Calculated properties

CH<sub>3</sub> adsorbed on Ru(0001) precovered with 3.1 Me-amd per nm², 1.59 nm² cell, Me-amd: N,N'-dimethylacetamidinate | rev-vdW-DF2 | shortest adsorbate-to-substrate C–Ru bond distance: 2.25 Å | maximum C-H bond length within the adsorbate: 1.13 Å